DFT results

* R-3m GeSb2Te4(0001) on P63/mmc WSe2(0001): r2SCAN+rVV10 with HSE06 band edges valence offset (film less substrate) 0.38 eV
* bismuth dioxide (100)/zinc-blende boron nitride (110) junction: r2SCAN+rVV10 with HSE06 band edges valence offset (film less substrate) 1.80 eV, conduction offset (film less substrate) -1.69 eV
* Th2N2Te(101)/tin dioxide (110) junction: r2SCAN+rVV10 with HSE06 band edges valence offset (film less substrate) 3.35 eV, conduction offset (film less substrate) 2.54 eV
* germanium monosulfide (100)/titanium dioxide (101) (P42/mnm) junction: r2SCAN+rVV10 with HSE06 band edges valence offset (film less substrate) 2.42 eV, conduction offset (film less substrate) 0.74 eV
* lanthanum fluoride selenide (10-10)/monoclinic zirconia(111) junction: r2SCAN+rVV10 with HSE06 band edges valence offset (film less substrate) 2.31 eV, conduction offset (film less substrate) -0.45 eV
* copper indium diselenide (110)/beryllium telluride (110) junction: DFT-HSE06 valence offset (film less substrate) -0.19 eV
* zinc thioaluminate (111)/KTbS2(0001) junction: r2SCAN+rVV10 with HSE06 band edges (remark: 4f levels left out) valence offset (film less substrate) -0.55 eV, conduction offset (film less substrate) -0.27 eV
* terbium arsenate (100)/lanthanum oxytelluride (101) junction: r2SCAN+rVV10 with HSE06 band edges (remark: 4f levels left out) valence offset (film less substrate) -4.53 eV, conduction offset (film less substrate) -1.14 eV
* hafnium triselenide (10-1)/ScAl3N4(010) [wurtzite (11-20)] junction: r2SCAN+rVV10 with HSE06 band edges valence offset (film less substrate) 1.92 eV, conduction offset (film less substrate) -2.29 eV
* potassium arsenide (0001)/boron carbide (010) junction: r2SCAN+rVV10 with HSE06 band edges valence offset (film less substrate) 0.35 eV, conduction offset (film less substrate) -2.70 eV
* MgTe2O5(001)/t-ZrO2(001) junction: r2SCAN+rVV10 with HSE06 band edges valence offset (film less substrate) 2.06 eV, conduction offset (film less substrate) -0.36 eV
* copper gallium diselenide (110)/zinc selenide (110) junction: DFT-HSE06 valence offset (film less substrate) 0.78 eV; vs measured: the interface of ZnSe with CuGaSe2 (chalcopyrite): valence band offset = 0.6 eV (in size, XPS)
* InGaAs2(100) [zincblende (110)]/copper aluminum ditelluride (110) junction: r2SCAN+rVV10 (remark: not checked against measurements) valence offset (film less substrate) -0.21 eV, conduction offset (film less substrate) -1.53 eV
* P63/mmc WSe2(0001) on Pmc21 InGaN2(010) [wurtzite (10-10)]: r2SCAN+rVV10 with HSE06 band edges valence offset (film less substrate) 0.26 eV, conduction offset (film less substrate) 0.08 eV
* calcium fluoride (110)/barium metasilicate (001) junction: r2SCAN+rVV10 with HSE06 band edges valence offset (film less substrate) -2.71 eV, conduction offset (film less substrate) 0.32 eV
* copper aluminum diselenide (110)/Si3Ge(112) [diamond structure (110)] junction: r2SCAN+rVV10 (remark: not checked against measurements) valence offset (film less substrate) -0.53 eV, conduction offset (film less substrate) 0.53 eV
* Pnma Sb2Se3(100) on Pna21 CdP2(100): r2SCAN+rVV10 with HSE06 band edges valence offset (film less substrate) -0.51 eV, conduction offset (film less substrate) -1.29 eV
* RbPrSe2(0001)/zirconium molybdate (20-1) junction: r2SCAN+rVV10 with HSE06 band edges (remark: 4f levels left out) valence offset (film less substrate) 3.91 eV, conduction offset (film less substrate) 2.09 eV
* silver sulfate (001)/GST124(0001) junction: r2SCAN+rVV10 with HSE06 band edges valence offset (film less substrate) -1.60 eV
* bismuth oxyselenide (103)/gallium phosphide (110) junction: r2SCAN+rVV10 with HSE06 band edges valence offset (film less substrate) -0.22 eV
* aluminum arsenide (110)/zinc tin arsenide (110) junction, coincidence cell 4: r2SCAN+rVV10 with dielectric-dependent hybrid r2SCAN band edges (remark: this method missed its lab check) valence offset (film less substrate) -0.85 eV, conduction offset (film less substrate) 0.77 eV
* cesium dichloroiodide (01-12)/copper aluminum ditelluride (103) junction: r2SCAN+rVV10 with HSE06 band edges valence offset (film less substrate) -1.22 eV, conduction offset (film less substrate) -0.12 eV
* Cu2HgSiSe4(010)/BaAgP(0001) junction: r2SCAN+rVV10 with HSE06 band edges valence offset (film less substrate) -0.88 eV, conduction offset (film less substrate) -0.57 eV
* hafnium silicate (101)/cubic lanthanum aluminate (110) junction: r2SCAN+rVV10 with HSE06 band edges valence offset (film less substrate) -0.73 eV, conduction offset (film less substrate) 1.69 eV
* Pm-3m LaAlO3(110) on P63/mmc LaSeF(10-10): r2SCAN+rVV10 with HSE06 band edges valence offset (film less substrate) -1.86 eV, conduction offset (film less substrate) 0.56 eV
* cubic cadmium sulfide (110)/cobalt chromite (110) junction: r2SCAN+rVV10 with HSE06 band edges valence offset (film less substrate) -0.30 eV, conduction offset (film less substrate) -2.04 eV
* AlGaAs2(112) [zincblende (110)]/molybdenum diselenide (0001) junction: r2SCAN+rVV10 with HSE06 band edges valence offset (film less substrate) -0.18 eV, conduction offset (film less substrate) 0.17 eV
* beryllium telluride (110)/cadmium silicon arsenide (110) junction: r2SCAN+rVV10 (remark: not checked against measurements) valence offset (film less substrate) -0.03 eV, conduction offset (film less substrate) 0.89 eV
* silver gallium telluride (101)/AlGaAs2(100) [zincblende (110)] junction: r2SCAN+rVV10 with HSE06 band edges valence offset (film less substrate) 0.20 eV, conduction offset (film less substrate) -0.49 eV
* strontium carbonate (001)/barium orthoplumbate (112) junction: r2SCAN+rVV10 with HSE06 band edges valence offset (film less substrate) -0.92 eV, conduction offset (film less substrate) 3.08 eV
* P-4m2 Ga2AsP(100) [zincblende (110)] on F-43m GaP(110): DFT-HSE06 (remark: not checked against measurements) valence offset (film less substrate) 0.36 eV, conduction offset (film less substrate) -0.09 eV
* GeAsSe(001)/KPrO2(10-14) junction: r2SCAN+rVV10 with HSE06 band edges (remark: 4f levels left out) valence offset (film less substrate) -0.46 eV, conduction offset (film less substrate) -3.21 eV